Computed values

Calculations on ordered In0.625Al0.375As0.125P0.125Sb0.75 [Pm] with r2SCAN meta-GGA (remark: doubtful: it includes the strain energy of another functional's geometry) yield a mixing energy relative to In5Al3As2Sb6 and In5Al3P2Sb6 in the Pm structure of 1.776 meV per atom.